Calculated properties

Crystal, Space group, Case, Method, Remark, Result
In4AlP4As, R3m, +1% biaxial strain in the (11-20) plane, PET-OMAD-S+D3(BJ) (machine-learned potential), -, E(ε) − E(0) 2.024 meV atom⁻¹; direction-averaged in-plane stress σ_ip (positive for tension) 1.305 GPa
La2Pd4GeSb3, "P-4m2, no. 115", -, sX-LDA, doubtful, average DOS within approximately ±0.2 eV of the Fermi level 0.353 states/eV per atom